First-principles data

crystal, space group, case, theory, remark, result
ordered Hf₀.₅Zr₀.₅O₂, No. 7, "Y–La defect pair (Y(Zr)–La(Zr)), polar orthorhombic phase, Hf and Zr in alternate (001) planes, charge -1, spin 1/2, about C1 symmetry, nucleus: Zr with 7 O at 2.05 to 2.21 Å, 3.11 Å from the atom with the most spin", r2SCAN on HSE06 geometries, this charge is never the stable one, ⁹¹Zr quadrupole coupling constant CQ 12.2 MHz; net spin within the atom's Voronoi cell -0.006 electrons
monoclinic ZrO2, P21/c, "Ir on Zr's site, charge -2, spin 1/2, about C1 symmetry, nucleus: Zr with 7 O at 2.05 to 2.22 Å, 3.58 Å from the atom with the most spin", r2SCAN on HSE06 geometries, not checked against measurements; this charge is never the stable one, ⁹¹Zr quadrupole coupling constant CQ -20.1 MHz